We ran B3LYP-D4/C-PCM on INT2 of the aqueous acid hydrolysis of the Si–O bond in the Si(OSiH₃)F₂–OSiH₃ cluster (SiO₂ model) with H₃O⁺ (6 further explicit waters, etchant at 1 mol/L, associative path; at this point: adduct) and found that its Si-O distance (bond to the leaving group) is 1.650 Å.

We ran HSE06 ΔSCF on r2SCAN+rVV10 geometries on a surface O atom (bonded to H and 2 Al, and to Cu of the adsorbate; donating 2 H bonds to O; level with the adsorbate-free surface's top heavy atom) beside the adsorbed product of the step O-H* + [Cu(iPr-amd)]2 → O-Cu2(iPr-amd)* + HiPr-amd (iPr-amd = N,N'-diisopropylacetamidinato) on hydroxylated α-Al₂O₃(0001) surface with 15.3 bridging OH groups per nm² (coverage 0.73 × 10¹⁴ cm⁻²) (remark: its lab check passed, but had no case like this; the product may have lower forms) and found that its core-level O 1s binding energy (from the vacuum level of the adsorbate-free surface, calibrated to one measured line) is 535.96 eV and its core-level O 1s binding-energy shift (relative to the substrate's own line) is 1.80 eV.

When the reaction Hf(cyclo[CCHCHCHCH])CpCl2* → HfCpCl2* + cyclo[CCHCHCHCH]* on Hf/N-terminated HfN(100) is calculated with harmonic transition-state theory on rev-vdW-DF2 (remark: this method missed its lab check on barriers; the saddle is mainly another motion than the bond's breaking), the log10 of the forward rate constant in s⁻¹ (200 °C) is -1.0, the log10 of the forward rate constant in s⁻¹ (300 °C) is 1.4, the log10 of the forward rate constant in s⁻¹ (400 °C) is 3.2 and the log10 of the backward rate constant in s⁻¹ (300 °C, per site at unit coverages) is 5.1.

We ran ωB97M-V/SMD//B3LYP-D4 with 12 explicit outer waters on the aqueous equilibrium [Zr(C6H5O7)(OH)(H2O)4] ⇌ [Zr(C6H5O7)(OH)2(H2O)2]⁻ + H2O + H⁺ (ligand, in any protonation state: citrate) (remark: this method missed its lab check; the method's mean absolute error on like measurements is 1.6 log units) and found that its pKa at 25 °C is 4.1 and its standard Gibbs energy of reaction at 25 °C is 23.1 kJ/mol.

We ran r2SCAN on the Sb-doped (101̄1)[12̄10] symmetric tilt GB in hcp Ru (solute coverage of one atom per 0.66 nm²) (remark: this method missed its lab check) and found that its segregation energy from a substitutional site in bulk Ru (negative if bound) (most stable site) is -0.31 eV.

When a Ga atom (with a share of the trapped electrons; neighbours O at 1.84, 1.87 and 1.88 Å; nearest metal In at 2.64 Å; 1.71 Å from the defect) at an O vacancy with one H 2.3 Å away (charge -1; as H on metal; the missing O was bonded to 1 In and 2 Ga; the metals nearest to the vacant site are Ga at 1.7 Å, In at 1.7 Å, Ga at 2.2 Å, Zn at 3.2 Å and In at 3.2 Å) in amorphous In-Ga-Zn oxide (In:Ga:Zn = 2:1:1) is calculated with r2SCAN (remark: such values missed their lab check; a learned potential made the glass; it may ionize in a larger cell; metals trap two of the electrons, and in HSE06 such forms are almost never as stable as charge +1), the quadrupole coupling C_Q of ⁷¹Ga is 17.9 MHz and the field-gradient asymmetry η is 0.50.

When the ligand-exchange pathway from MoH₂Cl₂ + BH₃ to MoH₃Cl + BH₂Cl in the gas phase is calculated with transition-state theory with Eckart tunneling on r2SCAN-D4//ωB97X-D3(BJ) (remark: not checked against measurements; in ωB97M-V at 300 °C it's limited by the products' separation, so only an upper bound; overstated, as the saddle lies below the reactants; the pair may be trapped as a complex), the log10 of the rate constant in cm³ molecule⁻¹ s⁻¹ (100 °C, high-pressure limit) is -16.4, the log10 of the rate constant in cm³ molecule⁻¹ s⁻¹ (200 °C, high-pressure limit) is -14.8, the log10 of the rate constant in cm³ molecule⁻¹ s⁻¹ (300 °C, high-pressure limit) is -13.8 and the log10 of the rate constant in cm³ molecule⁻¹ s⁻¹ (400 °C, high-pressure limit) is -13.0.

We ran r2SCAN-D4//rev-vdW-DF2 on the sublimation Ga2(C6H14NO)2(Me)4(s) → Ga2(C6H14NO)2(Me)4(g) (C6H14NO has SMILES CC(C)N([O-])C(C)C) (hypothetical molecular crystal isostructural with the Al analogue, space group P1̄, 1 f.u. per primitive cell) (remark: the same calculation in rev-vdW-DF2 missed its lab check on differences between like compounds) and found that its static sublimation energy (no vibrations) is 115.0 kJ/mol, its sublimation enthalpy at 298 K is 112.0 kJ/mol and its D4 dispersion part of the static sublimation energy is 81.8 kJ/mol.

We ran LAK ΔSCF on r2SCAN geometries on amorphous 2:1:3 indium-gallium-zinc oxide (defect-free quenched configuration #3) (remark: such values missed their lab check; a learned potential made the glass) and found that its change in the mean binding-energy difference O 1s less In 3d (relative to crystalline In2O3) is 0.10 eV, its change in the mean binding-energy difference O 1s less Ga 2p (relative to crystalline β-Ga2O3) is -0.28 eV and its change in the mean binding-energy difference O 1s less Zn 2p (relative to crystalline ZnO) is -0.38 eV.

When the band of the twist of CH2 bonded to C and Ru (mixed with the rock of CH2 bonded to C and Ru; the higher in wavenumber of 2 such; one mode per cell) at the reacting site after the step Ru(dmbd)(CO)3 → Ru(dmbd)(CO)2* + CO* (dmbd = 2,3-dimethylbutadiene) on bare Al(111) (1.1 nm² cell) is calculated with rev-vdW-DF2 (remark: such values missed their lab check in r2SCAN+rVV10; the product may have lower forms), the harmonic wavenumber is 815 cm-1.

When an O atom (neighbours Zn at 1.92 Å (which has 4 O), Zn at 1.94 Å (4 O), In at 2.09 Å (5 O), Zn at 2.10 Å (5 O)) in amorphous InZnO_x (In/Zn = 1/2) (quenched sample no. 4, free of defects, convolved with a 1 eV broadening function, energies calibrated on the observed peak of ZnO) is calculated with r2SCAN with a full core hole (remark: such values missed their lab check; a learned potential made the glass), the onset of the O K-edge absorption (where the cross-section reaches 0.25 Mb) is 532.21 eV, the centroid of the O K-edge absorption (over 528 to 548 eV) is 538.81 eV, the peak energy of the O K-edge absorption (1st of 2 peaks) is 534.7 eV and the peak energy of the O K-edge absorption (2nd of 2 peaks) is 540.8 eV.

When the Cl_O-Ge_Zr complex in baddeleyite (ZrO₂) (charge 0, spin 1/2, on the O site with 3 Zr at a mean 2.09 Å, about C1 symmetry, nucleus: O with 1 Ge at 1.86 Å and 3 Zr at 2.15 to 2.29 Å, 1.86 Å from the atom with the most spin) is calculated with HSE06 (remark: this charge is never the stable one), the net p spin on the atom (in its PAW sphere) is 0.041 electrons.

When a Ga atom (neighbours O at 1.86, 1.93 and 1.99 Å; nearest metal Ga at 2.94 Å; 3.07 Å from the defect) with the most spin in its sphere at an O vacancy holding one H (charge 0; as H on metal; the missing O was bonded to 2 Ga and 1 Zn; nearest metals Ga at 1.6 Å, Zn at 2.1 Å, Ga at 2.8 Å, Ga at 3.1 Å and Ga at 3.2 Å) in amorphous GaZnO_x (Ga/Zn = 5/1) is calculated with LAK on r2SCAN geometries (remark: a learned potential made the glass; this form is never the stable one in HSE06), the net s spin on the atom (in its PAW sphere) is 0.201 electrons, the net p spin on the atom (in its PAW sphere) is 0.097 electrons and the net d spin on the atom (in its PAW sphere) is 0.004 electrons.

When diffusion of the interstitial H in bulk Pnma NiSi is calculated with RPBE+D4 (remark: the same calculation in r2SCAN missed its lab check), the migration barrier is 0.37 eV.

We ran HSE06 on r2SCAN+rVV10 geometries on rs-ZnO with 4.17% La and 2.08% charge-compensating vacancies on the cation sites (no applied stress, one SQS realization with cell contents Zn₄₅La₂O₄₈) (remark: this method missed its lab check) and found that its calculated band gap (counting any defect levels) is 2.94 eV.

We ran RPBE//rev-vdW-DF2 on the reaction Al(acac)(CH3)2* → Al(CH3)2* + acac* on Al/Cu-terminated θ-CuAl2(101) (acac: acetylacetonate) (remark: the barrier may be far too high, as the path may not begin at the reactant's lowest pose; DFT didn't follow the whole path; the reactant is unbound in this method, so this means little) and found that its activation barrier from the adsorbed reactant is 0.50 eV.